Simulation summary

## pristine Mo(110), N atom (bonded to 2 C and Ta) of intact adsorbed Ta(NtBu)(NEt2)3, coverage 0.65 per nm²
r²SCAN+rVV10 results
shortest bond length N-C: 1.45 Å
longest bond length N-C: 1.46 Å
bond length N-Ta: 2.03 Å
height above the adsorbate-free surface's top heavy atom: 3.8 Å

## pristine Ir(111), N atom (bonded to 2 C and Hf, and to Ir of the surface; one of 2 alike) of intact adsorbed Hf(NEtMe)4, coverage 0.63 per nm²
r²SCAN+rVV10 results
shortest bond length N-C: 1.47 Å
longest bond length N-C: 1.48 Å
bond length N-Hf: 2.36 Å
bond length N-Ir (to the surface): 2.13 Å
height above the adsorbate-free surface's top heavy atom: 2.3 Å

## bare, unpassivated NiSi(010) (space group No. 62, Pnma setting, b shortest), N atom (bonded to 2 C and Si, and to Si of the surface) of intact adsorbed SiH3(NEt2), coverage 0.89 per nm²
r²SCAN+rVV10 results
remark: the thin slab distorts; the surface is metastable, as it has a lower form
shortest bond length N-C: 1.50 Å
longest bond length N-C: 1.51 Å
bond length N-Si: 1.87 Å
bond length N-Si (to the surface): 1.96 Å
height above the adsorbate-free surface's top heavy atom: 2.0 Å

## H/Ge(111) (1 ML, one H on each top Ge), N atom (in C6H18HfN3; bonded to 2 C and Hf; one of 3 alike) of the adsorbed product of the step Ge-H* + Hf(NMe2)4 → Ge-Hf(NMe2)3* + HNMe2, coverage 0.80 per nm²
r²SCAN+rVV10 results
remark: the product may have lower forms
shortest bond length N-C: 1.44 Å
longest bond length N-C: 1.45 Å
bond length N-Hf: 2.01 Å
height above the adsorbate-free surface's top heavy atom: 3.7 Å

## amorphous HfO2 with 6.7 OH per nm², N atom (in C4H12HfN2; bonded to 2 C and Hf) of the adsorbed product of the step O-H* + O-Hf(NMe2)3* → (O)2Hf(NMe2)2* + HNMe2 (earlier: Hf(NMe2)4 binds at O-H and loses NMe2 as HNMe2), coverage 0.84 per nm²
r²SCAN+rVV10 results
remark: one small patch, and a learned potential made the glass; the product may have lower forms
shortest bond length N-C: 1.45 Å
longest bond length N-C: 1.46 Å
bond length N-Hf: 2.04 Å
height above the adsorbate-free surface's top heavy atom: 0.9 Å

## bare, unpassivated (111) Cu$_2$O, N atom (bonded to 2 C and Si, and to Cu of the surface) of intact adsorbed SiMe2(NMe2)2, coverage 0.81 per nm²
r²SCAN+rVV10 results
remark: another termination may be more stable; the surface is metastable, as it has a lower form
shortest bond length N-C: 1.49 Å
longest bond length N-C: 1.50 Å
bond length N-Si: 1.83 Å
bond length N-Cu (to the surface): 1.97 Å
height above the adsorbate-free surface's top heavy atom: 1.7 Å